{"compound": "h-BN", "space_group": "P63/mmc", "system": "Mo on B's site", "method": "r2SCAN+rVV10", "distance from the Mo atom to its nearest neighbour, N (charge -2) [Å]": 2.03, "displacement of the Mo atom from the lattice site (charge -2) [Å]": 1.49}
{"compound": "Al7InN8", "space_group": "No. 8", "system": "point defect Mo_In, an ordered alloy", "method": "r²SCAN", "distance from the Mo atom to its nearest neighbour, N (charge 0) [Å]": 1.98, "displacement of the Mo atom from the lattice site (charge 0) [Å]": 0.19, "distance from the Mo atom to its nearest neighbour, N (charge -1) [Å]": 2.04, "displacement of the Mo atom from the lattice site (charge -1) [Å]": 0.18}